DFT results

| formula | space group | system | functional | remark | substitution energy [eV] |
|---|---|---|---|---|---|
| Ca4IrO6 | R-3c | Ba replacing Ca (6-fold site), 1 out of 16 | DFT-r2SCAN | doubtful: two programs disagree under PBEsol | 2.2 |